Computed values

hexagonal Ru [#194], Cu solute atom at the (0001) surface, Cu substituting for a surface Ru atom at the foot of the close-packed A step (square microfacet), one per 8.1 Å of step, unreconstructed vicinal (01-19) surface, alternating A and B steps, mean terrace width 10.5 Å by PBEsol → height relative to the unrelaxed step edge -2.06 Å, lateral position relative to the bulk-terminated step edge (lower-terrace side positive) 1.59 Å, d_min(Cu-Ru) 2.64 Å